Simulation summary

crystal, symmetry, case, theory, remark, screening contribution to the Mo 3d binding-energy shift with respect to the pristine crystal [eV]
molybdenite (MoS2), P6_3/mmc, "(P_S + Vac_Mo) complex, 2H polytype, at the measured lattice, charge -3, atom: Mo with 5 S at 2.36 to 2.42 Å and 1 P at 2.47 Å, 2.5 Å from the defect", r2SCAN ΔSCF, "such values missed their lab check, which had only other elements", -0.12